formula	symmetry	system	method	remark	result
NbWGe4	C2/m	-	DFT (LDA)	doubtful: it includes the strain energy of another functional's geometry	formation energy -0.18 eV atom⁻¹
Mn8N	Fm-3m, No. 225	O atom occupying a N lattice site (ON), 1/4 substitution	DFT-PBEsol	doubtful	average DOS within approximately ±0.4 eV of the Fermi level 1.004 states/eV per atom; electron spin polarization in an energy window around E_F -16.69 %; total spin magnetic moment of the cell 0.325 Bohr magnetons; highest spin magnetic moment among all atomic sites 2.072 Bohr magnetons
alpha-cristobalite SiO2	P41212	Pb substituting for Si, 1 in 8	DFT-r2SCAN	-	a-axis lattice constant 5.058 Å; cell parameter along the c axis 7.103 Å; average distance from the dopant site to its 4 nearest neighbors 2.032 Å; change in average atomic volume 5.611 %
Sr6Sn2O	P21/c	-	DFT-r2SCAN	-	a-axis lattice constant 7.499 Å; b-axis length 7.457 Å; cell parameter along the c axis 12.95 Å
YRhAu2	I4/mmm, No. 139	(100)-oriented surface, d_slab = 6.0 Å	DFT-HSE06	-	calculated bandgap 0.00 eV
Mn2CoB2	Cmmm, No. 65	Pd atom occupying a Co lattice site (PdCo), 1/6 substitution	SevenNet-0 (machine-learned potential)	-	substitution energy E_sub 0.16 eV
hexalithium uranate (Li6UO6)	R-3m, No. 166	(10-11)-oriented surface, d_slab = 5.2 Å	DFT-HSE06	-	VBM depth below vacuum 5.67 eV
bismuth orthovanadate (BiVO4)	C2, No. 5	-	MS2	-	calculated minimum direct band gap 3.138 eV
ZrS2I2	-	As atom occupying a S lattice site (AsS) (site 2 of 2) in a sheet, 1/12 substitution	DFT-PBEsol	-	electron affinity (EA) 5.07 eV
Rh2PdAl3	P4/mmm, No. 123	-	rSCAN	-	average DOS within approximately ±0.4 eV of the Fermi level 0.305 states/eV per atom
YInSe3	P3m1	-	HSE06+D3(BJ)	-	calculated largest E_g near the Fermi energy 1.556 eV; calculated gap between the highest occupied and lowest unoccupied levels 1.556 eV
Sc3Hf4Zr4	P-1, No. 2	neutral Sc vacancy defect (VSc) (next to 5 Hf, 2 Sc and 5 Zr), simulation box of 44 atoms	DFT-r2SCAN	-	mean outward relaxation of the nearest neighbours around the defect 0.022 Å; largest displacement of a host atom 0.082 Å